DFT results

Within LAK on r2SCAN geometries, an O atom (bonded to 2 In and 1 Zn; 3.66 Å from the defect) at an O vacancy holding one H (charge -1; as H on metal; the missing O was bonded to 2 In and 1 Ga; nearest metals Zn at 1.5 Å, In at 1.9 Å, Zn at 2.1 Å, Zn at 2.6 Å and Ga at 3.0 Å) in melt-quenched amorphous InGaZnO₄ (quench rate 270 K/ps) (remark: such values missed their lab check; a learned potential made the glass; metals trap two of the electrons, and in HSE06 such forms are almost never as stable as charge +1; includes a lasting rearrangement of the glass) is found to have a ¹⁷O quadrupole coupling C_Q (eQV_zz/h) of 4.73 MHz.